Calculated properties

Task: estimate the rev-vdW-DF2//r²SCAN+rVV10 result for the reaction Zr-O-H* + SiH3(NiPr2) → Zr-O-SiH3* + HNiPr2 (next cycle's ligand exchange; following O-H* + ZrCl4 → O-ZrCl3* + HCl and then O-ZrCl3* + H2O → O-ZrCl2(OH)* + HCl and then O-ZrCl2(OH)* + H2O → O-ZrCl(OH)2* + HCl and then O-ZrCl(OH)2* + H2O → O-Zr(OH)3* + HCl; the grafted Zr is bonded to one O and one OH of the surface) on α-cristobalite SiO₂(101) with a single-silanol surface concentration of 4.9 × 10¹⁴ cm⁻² (1.63 nm² cell) (remark: not checked against measurements; the by-product is still bonded).
Answer: reaction energy from isolated reactants to adsorbed products (before desorption) -1.33 eV and ΔE_des (gaseous product) 0.59 eV

Task: estimate the DD-r²SCAN result for an aluminum vacancy defect next to a calcium dopant on an aluminum site in sapphire (Al₂O₃) (in its lowest form at each charge) (remark: not checked against measurements).
Answer: (2-/3-) level relative to the valence band maximum 3.29 eV, pressure dependence of the (-2/-3) level above E_V, d(E_T − E_V)/dP 14 meV/GPa and d(E_C − E_T)/dp, -2/-3 level 37 meV/GPa

Q: What does binary-encounter-Bethe (BEB) theory on G0W0 levels//ωB97X-D3(BJ) give for gaseous RuH2F (name: fluorodihydridoruthenium) (remark: not checked against measurements; a species has a lower, rearranged form)?
A: The total electron-impact ionization cross section Q_ion(10 eV) is 0.0539 Å², the total electron-impact ionization cross section Q_ion(12 eV) is 0.464 Å², the total electron-impact ionization cross section Q_ion(15 eV) is 1.49 Å², the total electron-impact ionization cross section Q_ion(20 eV) is 3.39 Å², the total electron-impact ionization cross section Q_ion(30 eV) is 5.79 Å² and the total electron-impact ionization cross section Q_ion(50 eV) is 7.70 Å².

Q: What does ωB97X-D3(BJ) give for gaseous MgCpPh⁻ (doublet, anion of: (cyclopentadienyl)(phenyl)magnesium)?
A: The ZPE is 4.713 eV.

Q: What does ωB97X-D3(BJ) give for the reactant complex (RC) of MoOCl₃ + (CH₃)₃CNH₂ → MoO((CH₃)₃CNH)Cl₂ + HCl, a gas-phase protolysis (doublet)?
A: The r(H–Cl) for the bond made in the reaction is 2.52 Å and the Mayer bond order (MBO) of the H–Cl bond created during the reaction is 0.03.

Task: estimate the r²SCAN+rVV10 result for a surface O atom (bonded to H and Ga, and to Al of the adsorbate; donating an H bond to O; level with the adsorbate-free surface's top heavy atom; one of 2 alike) beside the adsorbed product of the step O-H* + AlMe3 → O-AlMe2* + CH4 on GaN(0001) surface with 3/4 of the topmost Ga atoms terminated by OH and the remaining 1/4 by H₂O (coverage 0.95 per nm²) (remark: the slab has an unscreened polarization field; the surface is metastable, as it has a lower form; the product may have lower forms).
Answer: bonded O–H distance 1.00 Å, bonded O–Ga distance 1.90 Å, substrate–adsorbate bond distance d(O–Al) 1.86 Å and H-to-acceptor separation in the H bond donated to oxygen 1.73 Å

Task: estimate the rev-vdW-DF2 on r²SCAN+rVV10 geometries result for the reaction S-S + HBr → S-Br + H-S of one molecule with one S-S bond in amorphous GeS2 (at one 2.06 Å bond picked as typical, with the attacked S bonded to 1 S and 1 Ge, and the leaving S to 1 S and 1 Ge at an angle of 94° to the bond) (remark: barely checked against measurements; a learned potential made the glass; probably about 0.2 eV too low, to judge by coupled cluster on molecules).
Answer: reaction barrier measured from the free molecule and the empty glass 0.99 eV and energy barrier relative to the most stable pre-reaction complex at the bond 1.40 eV

Task: estimate the r²SCAN on HSE06 geometries result for a tantalum dopant on a zirconium site in monoclinic ZrO₂ (No. 14) (charge 0, spin 1/2, about C1 symmetry, nucleus: Ta with 7 O at 2.01 to 2.23 Å, part of the defect and with the most spin) (remark: transition-metal guests' couplings missed their lab check; the orbital term is left out, and may be large; the isotropic part lacks core polarization; in a test radical the isotropic part was over 25% off the all-electron value).
Answer: tantalum-181 axial hyperfine constant (A∥ − a)/2 61.9 MHz